{"compound": "silicon vacancy close to the Si(001)/Si₂N₂O interface", "system": "5.0 Å on the Si side of interface 2, site bonded to 4 Si atoms", "method": "TASK", "remark": "one site in one model; shallow levels aren't counted; a nearby site is lower; a lower state of another sort isn't counted", "stable charge state at the Si VBM [e]": 0.00, "equilibrium defect charge for the Fermi level at EC of Si [e]": -1}